Calculated properties

## MnFeNi2P2 (Pmn21, orthorhombic), +2% uniaxial strain along [100], other dimensions held
DFT (PBE) results
N(E) within ~0.4 eV of E_F: 0.716 states/eV per atom
spin polarisation near the Fermi level: -45.72 %
maximum spin magnetic moment on a single atom: 2.191 μB
E(ε) − E(0): 3.722 meV/atom
applied uniaxial stress (σ > 0 for tension): 5.352 GPa